First-principles data

freestanding (101)-oriented Hf0.5Zr0.5O2 thin film 8 cation layers thick, cut from the ferroelectric orthorhombic Pca2_1 phase, P ∥ c, alternating Hf/Zr planes, ε_biaxial = +3%, clean | r2SCAN+rVV10 (remark: not checked against measurements; includes the effect of the field from its faces' net charge; it may have no barrier to the lower form; only metastable) | E − E_min (E_min: lowest energy found for this film): 37 meV per cation